First-principles data

| crystal | space group | case | functional | remark | result |
|---|---|---|---|---|---|
| amorphous gallium zinc oxide with an atomic Ga:Zn ratio of 5:1 | - | Ga atom (with a share of the trapped electrons; neighbours O at 1.86, 1.88 and 1.90 Å; nearest metal Ga at 2.43 Å; 1.55 Å from the defect) at an O vacancy holding one H (charge -1; as H on metal; the missing O was bonded to 3 Ga; nearest metals Ga at 1.5 Å, Ga at 1.5 Å, Ga at 1.8 Å, Ga at 3.3 Å and Ga at 3.5 Å) | r²SCAN | not checked against measurements; a learned potential made the glass; metals trap two of the electrons; without the cell's charged background, about 0.2 eV higher per unit of positive charge; with the core hole its sign may differ | initial-state Ga 1s binding-energy shift (relative to its element's mean in the defect-free film) 0.16 eV; initial-state Ga 1s binding-energy shift (relative to the same atom without the defect) 0.03 eV |
| polar tetragonal (P4mm) KNbO₃(001) slab between the (001) faces of two short-circuited iron electrodes | - | NbO₂-terminated film of 17 cation planes, bcc Fe electrodes coherently strained to the film, sharp interfaces, monodomain | r²SCAN+rVV10 | this method missed its lab check; sensitive to the k-mesh; carriers spilled into the film in r2SCAN+rVV10, so barriers and fields reflect a pinned band edge, not the interface; includes any change in the interface's bonding | change in the electron barrier on polarization switching (pointing away from the electrode minus toward it) 0.87 eV; effective screening length 0.177 Å |
| otherwise H-covered 3C-SiC(001)-2×1 | - | reaction H(g) + CH3* → CH4(g) (abstraction by a radical) at a surface Si atom, a neighbouring Si bears H, 1.52 nm² cell | RPBE//r²SCAN+rVV10 | r2SCAN+rVV10 missed its lab check on barriers; a higher saddle may lie on the way | transition-state energy (relative to the separated reactants) 0.68 eV; reverse barrier (from the adsorbed products) 2.29 eV |
| fluorinated (-111) surface of monoclinic HfO₂ with 18.3 fluorine atoms per square nanometer | - | one impact of a neutral 75 eV Ar atom, incident along the normal, aimed at a point 0.1 Å from the middle of the widest gap between the top atoms, on a line that passes 1.73 Å from F 1.0 Å above the top and 1.85 Å from F 0.3 Å above the top, slab at 0 K, depths below the host's highest atom, negative above it | r²SCAN molecular dynamics | one trajectory, not a mean | kinetic energy of the projectile (at 0.7 fs) 75.03 eV; kinetic energy of the projectile (at 4.1 fs) 75.01 eV; kinetic energy of the projectile (at 7.5 fs) 74.61 eV; kinetic energy of the projectile (at 11 fs) 72.48 eV; kinetic energy of the projectile (at 14.5 fs) 62.88 eV; kinetic energy of the projectile (at 19.5 fs) 10.31 eV |
| MgZnO2 | Pmc21 | Li on Zn's site, an ordered alloy, with the pure elements as reservoirs | r²SCAN with HSE06 band edges | not checked against measurements | formation energy with Fermi level in mid gap 0.65 eV; most stable charge with Fermi level in mid gap -1 e |
| bare (10-10)-oriented wurtzite ZnO substrate | - | reaction WF5* → WF4* + F* (further dissociation; following WF6 → WF5* + F*; the grafted W is bonded to one O of the surface), 1.34 nm² slab cell | transition-state theory on HSE06-D3(BJ)//r²SCAN+rVV10 | not checked against measurements | log10 of the rate constant of crossing the barrier in s⁻¹ (from an intermediate, 100 °C) 7.0; log10 of the rate constant of crossing the barrier in s⁻¹ (from an intermediate, 200 °C) 8.4; log10 of the rate constant of crossing the barrier in s⁻¹ (from an intermediate, 300 °C) 9.3; log10 of the rate constant of crossing the barrier in s⁻¹ (from an intermediate, 400 °C) 9.9 |
| one Cr atom on free-standing monolayer 1H-MoS2 with two S vacancies, one in each face and as close as they can be, at 2% biaxial tension | - | - | rev-vdW-DF2 on r²SCAN+rVV10 geometries | not checked against measurements; the top is a crossing of two electronic states; assumes that the spin changes freely | barrier to pass through the sheet from where it lands 1.48 eV |
| (010)-oriented β-Ga₂O₃ with a hydroxylated surface, 5.8 terminal and 5.8 bridge-bonded OH per nm² | - | reaction O-H* + O-ZnEt* → (O)2Zn* + C2H6 (later ligand exchange; following O-H* + ZnEt2 → O-ZnEt* + C2H6; the grafted Zn is bonded to one O and two OH of the surface), 1.37 nm² slab cell | r²SCAN+rVV10 | - | Bader charge of the reacting O atom at the transition state -1.29 e; Bader charge of the reacting H atom at the transition state 0.49 e; Bader charge of the reacting Zn atom at the transition state 1.28 e; Bader charge of the reacting C atom at the transition state -0.37 e |
| bilayer of GaSe-type Ga2SSe (S-Ga-Ga-Se from the bottom) on GaS in AbbA BaaB stacking | - | stacking sequence read from the bottom up, capital letters denote anions, lattice-matched by strain | rev-vdW-DF2 | not checked against measurements | computed band gap 1.9 eV |
| the gas-phase ligand exchange Al(C2H5)F2 + Zn(C2H5)2 → Al(C2H5)2F + Zn(C2H5)F | - | - | ωB97X-D3(BJ) | - | Al-F distance (reacting bond in the first reactant) 1.65 Å; Al-F Mayer bond order (reacting bond in the first reactant) 1.10; Hirshfeld charge on the Al in the first reactant 0.72 e; Zn-C distance (reacting bond in the second reactant) 1.96 Å; Zn-C Mayer bond order (reacting bond in the second reactant) 0.97; Hirshfeld charge on the Zn in the second reactant 0.48 e |
| Ni(CH₂CHCH₂)(ads) → Ni(CH₂CHCH)(ads) + H(ads) on the Ni(111) surface | - | - | harmonic transition-state theory on rev-vdW-DF2 | this method missed its lab check on barriers | log10 of the forward rate constant in s⁻¹ (200 °C) 7.7; log10 of the forward rate constant in s⁻¹ (300 °C) 8.5; log10 of the forward rate constant in s⁻¹ (400 °C) 9.0; log10 of the backward rate constant in s⁻¹ (300 °C, per site at unit coverages) 7.5 |
| cubic Al₈SbAs₇ | F-43m, #216 | gold-for-aluminum substitution, ordered alloy, 16e site, first shell of 3 As and 1 Sb atoms, mean neighbour distance 2.49 Å | DD-RSH-CAM | may be too deep | zero phonon line (electron capture at charge 0) 1.15 eV; relaxation energy (electron capture at charge 0) 0.13 eV; mean phonon energy (electron capture at charge 0) 34 meV; lower bound on the Huang Rhys factor (electron capture at charge 0) 3.8; classical barrier to nonradiative capture (electron capture at charge 0) 2.04 eV; emission peak if radiative (electron capture at charge 0) 1.02 eV |